DFT results

Q: What does DFT-r2SCAN give for interstitial C near the nitrided SiO$_2$/4H-SiC(11-20) interface (0.9 Å into the 4H-SiC from interface 2, bonded to 1 O at charge +2, bonded to 1 N + 3 Si at charge -2) (remark: one site in one model; includes a wider rearrangement of the stack; the same calculation in HSE06 missed its lab check)?
A: The trap energy E$_T$ − E$_V$ for the -1/-2 transition, with E$_V$ of 4H-SiC is 2.60 eV.